Calculated properties

* zinc-blende BiGa: r2SCAN+rVV10 relative energy of the rock-salt structure 130 meV atom⁻¹
* cubic InN: r2SCAN+rVV10 relative energy of the rock-salt structure 120 meV atom⁻¹